Calculated properties

a rearranged form of fluorinated monoclinic HfO2(-111), with F, after replacing 3.1 O per nm² by 2 F each, 1.31 nm² cell
functional: rev-vdW-DF2//r2SCAN+rVV10
remark: a rebuilt layer, which a real surface needn't reach
change in vacuum level on surface modification, aligned to the potential in the slab interior: -0.16 eV

restructured surface of fluorine-containing amorphous SiO₂ following uptake of 5.5 HF per nm², A = 1.45 nm² per surface cell
functional: rev-vdW-DF2//r2SCAN+rVV10
remark: a rebuilt layer, which a real surface needn't reach; one patch of a glass that a learned potential made
change in vacuum level on surface modification, aligned to the potential in the slab interior: -0.19 eV

initially uncovered monoclinic-phase ZrO₂ (1̄11) facet following adsorption of 10.5 HCl per square nanometre, A = 1.33 nm² per surface cell
functional: RPBE//r2SCAN+rVV10
remark: a rebuilt layer, which a real surface needn't reach
change in vacuum level on surface modification, aligned to the potential in the slab interior: 0.63 eV

Si(100)-(2×1), with one H on each dimer atom, after adsorbing 5.1 HCl per nm², 1.18 nm² cell
functional: HSE06//r2SCAN+rVV10
remark: a rebuilt layer, which a real surface needn't reach; r2SCAN+rVV10 missed its lab check on level shifts
change in vacuum level on surface modification, aligned to the potential in the slab interior: 0.61 eV

chlorine-modified amorphous Al₂O₃ (bare starting surface, 2.7 substitutions/nm², each replacing one O with 2 Cl), A = 1.11 nm² per surface cell
functional: RPBE//r2SCAN+rVV10
remark: a rebuilt layer, which a real surface needn't reach; one patch of a glass that a learned potential made
change in vacuum level on surface modification, aligned to the potential in the slab interior: 0.75 eV

H adsorbed on clean diamond C(100)-2×1 with unbuckled dimers, 4.0 atoms/nm², A = 1.01 nm² per surface cell
functional: RPBE//r2SCAN+rVV10
remark: r2SCAN+rVV10 missed its lab check on level shifts; r2SCAN+rVV10's magnetism here may be an artefact
change in vacuum level on surface modification, aligned to the potential in the slab interior: -0.76 eV

initially adsorbate-free anatase TiO₂(101) with 1.7 × 10¹⁴ O atoms/cm² replaced, 2 Cl for each O, A = 1.16 nm² per surface cell
functional: HSE06//r2SCAN+rVV10
change in vacuum level on surface modification, aligned to the potential in the slab interior: 0.88 eV

N adsorbed on clean Ge(100)-p(2×2) with tilted dimers, 12.5 atoms/nm², A = 1.28 nm² per surface cell
functional: RPBE//r2SCAN+rVV10
remark: a rebuilt layer, which a real surface needn't reach; r2SCAN+rVV10 missed its lab check on level shifts
change in vacuum level on surface modification, aligned to the potential in the slab interior: 0.11 eV

Si₀.₅Ge₀.₅(100)-(2×1), one H per dimer atom, with 2.4 HF nm⁻² adsorbed, A = 1.23 nm² per surface cell
functional: rev-vdW-DF2//r2SCAN+rVV10
remark: a rebuilt layer, which a real surface needn't reach; one random arrangement of the alloy; r2SCAN+rVV10 missed its lab check on level shifts
change in vacuum level on surface modification, aligned to the potential in the slab interior: 0.41 eV

AlN(10-10), with one F on each top Al and one H on each top N, after adsorbing 4.3 HF per nm², A = 0.93 nm² per surface cell
functional: HSE06//r2SCAN+rVV10
remark: a rebuilt layer, which a real surface needn't reach
change in vacuum level on surface modification, aligned to the potential in the slab interior: -0.83 eV

initially bare amorphous InGaZnO4, after replacing 6.0 O per nm² by 2 F each, 1.16 nm² cell
functional: HSE06//r2SCAN+rVV10
remark: one patch of a glass that a learned potential made
change in vacuum level on surface modification, aligned to the potential in the slab interior: 0.30 eV

hydroxylated wurtzite ZnO(0001), with 5.6 bridging OH per nm², after adsorbing 7.4 HF per nm², 1.08 nm² cell
functional: HSE06//r2SCAN+rVV10
remark: a rebuilt layer, which a real surface needn't reach; the polar slab has an unscreened field
change in vacuum level on surface modification, aligned to the potential in the slab interior: 2.03 eV

hydroxylated bixbyite In₂O₃(111) [3.4 bridging OH nm⁻², 2.3 OH nm⁻² → Br], A = 1.78 nm² per surface cell
functional: rev-vdW-DF2//r2SCAN+rVV10
change in vacuum level on surface modification, aligned to the potential in the slab interior: 1.19 eV

HCl-adsorbed GaN(101̄0) (surface density 9.1 HCl nm⁻², no preadsorbed species), A = 0.99 nm² per surface cell
functional: rev-vdW-DF2//r2SCAN+rVV10
remark: a rebuilt layer, which a real surface needn't reach
change in vacuum level on surface modification, aligned to the potential in the slab interior: 2.23 eV

Cl-covered InP(110) at a coverage of 10.9 Cl atoms/nm², starting from the clean surface, A = 1.47 nm² per surface cell
functional: r2SCAN+rVV10
remark: a rebuilt layer, which a real surface needn't reach; this method missed its lab check on level shifts
change in vacuum level on surface modification, aligned to the potential in the slab interior: 0.54 eV

hydroxylated rutile SnO2(110), with 4.7 terminal OH and 4.7 bridging OH per nm², after adsorbing 1.6 HF per nm², A = 1.29 nm² per surface cell
functional: RPBE//r2SCAN+rVV10
remark: sensitive to the slab's thickness
change in vacuum level on surface modification, aligned to the potential in the slab interior: -0.08 eV